Computed values

Task: estimate the DFT (PBEsol) result for neutral antisite P on the Sb sublattice (PSb) (site 1 of 3) in Ga$_{8}$PAs$_{4}$Sb$_{3}$ (space group R3m) (relative to the pure elements, supercell of 48 atoms).
Answer: ΔE$_{f}$ -0.70 eV